Computed values

GaAl4N2P3 in I-4m2, tetragonal
functional: DFT-HSE06
remark: doubtful: it includes the strain energy of another functional's geometry
formation energy: -0.73 eV/atom

ThNAt in P4/nmm, tetragonal, H_i[0], 24-atom cell, chemical potentials of the pure elements
functional: r2SCAN+rVV10
remark: doubtful: it includes the strain energy of another functional's geometry
formation energy: 1.94 eV

intermetallic CsLi5Bi2 in P3m1, trigonal
functional: PET-MAD-S 1.6+D3(BJ) (machine-learned potential)
elastic constant C44: 5.16 GPa
highest zone-centre vibration of the computed cell: 432.9 cm⁻¹
Poisson's ratio (Hill average): 0.220

scandium sesquiselenide in R-3m, rhombohedral
functional: r2SCAN+D3(BJ)
hole mass (harmonic mean over directions): 0.726 m_e

Zn2Sn2P3Sb in C2, monoclinic
functional: DFT-HSE06
computed widest gap near the Fermi level: 1.034 eV
computed gap between filled and empty levels: 1.034 eV

PdNiAu6 in I4/mmm
functional: DFT-r2SCAN
volume: 16.3 Å³/atom

intermetallic RhNiCu2(100) surface in I-4m2, tetragonal, 3.6 Å thick film
functional: DFT-HSE06
remark: doubtful: it includes the strain energy of another functional's geometry
surface energy: 1.62 J/m2

Fe2PVO7, thin (010)-oriented layer, ~8 Å thick ({11-20} of the parent hexagonal lattice), outermost O replaced by S
functional: HISS
ionization potential: 7.11 eV